DFT results

formula & case & method & ionization potential [eV] \\
\hline
GaTe & sheet, ε_biax = +0.5% in plane & LDA & 5.2 \\